compound & space group & case & theory & result \\
\hline
stannite Cu$_{2}$CdSnS$_{4}$ & - & face: (1 0 1) & a learned potential, on slabs that it relaxed and DFT didn't & area-weighted surface energy of the Wulff shape (MLIP-relaxed slabs, no DFT relaxation) 0.61 J m-2; fractional contribution of the dominant facet family to the Wulff surface area, using MLFF-relaxed rather than DFT-relaxed slabs 37 %; flatness of the Wulff construction from slabs optimized with a machine-learned interatomic potential and not with DFT 1.657; equilibrium crystal shape (ECS) elongation from MLFF-relaxed slabs without DFT relaxation 1; Wulff particle sphericity Ψ (surface slabs relaxed by a machine-learning force field, not DFT) 0.90; area fraction of {101} facets in the Wulff shape (MLIP-relaxed slabs, no DFT relaxation) 10 % \\
monoclinic GeSi$_{2}$O$_{6}$ & #15 & - & a learned potential, on slabs that it relaxed and DFT didn't & area-weighted surface energy of the Wulff shape (MLIP-relaxed slabs, no DFT relaxation) 0.92 J m-2; fractional contribution of the dominant facet family to the Wulff surface area, using MLFF-relaxed rather than DFT-relaxed slabs 62 %; flatness of the Wulff construction from slabs optimized with a machine-learned interatomic potential and not with DFT 1.5; equilibrium crystal shape (ECS) elongation from MLFF-relaxed slabs without DFT relaxation 1.23; Wulff particle sphericity Ψ (surface slabs relaxed by a machine-learning force field, not DFT) 0.81 \\